Simulation summary

Bi2LaO6 (space group No. 162) by DFT (r2SCAN) -> net magnetic moment μ 0.0 Bohr magnetons per atom